formula, case, functional, remark, formation energy of the Cu vacancy [eV], formation energy of the Cu self-interstitial [eV]
Cu self-diffusion along the coincidence interface of Cu(111) with Ti-terminated TiN(111), "near-coincidence 4:3 cell, rotated through 30°, TiN layer under -2.4% and -2.4% in-plane strain", DFT (PBEsol), the same calculation in r2SCAN missed its lab check; an idealized interface, 1.15, 1.84